Calculated properties

Crystal  Case  Functional  Zero-point correction to the reaction energy (from the separated reactants to the product) [eV]
otherwise H-covered Si(110)  reaction InCl3(g) → InCl2* + Cl* (dissociative adsorption) at two bonded surface atoms (bare Si and bare Si), 1.25 nm² cell  r2SCAN+rVV10  0.05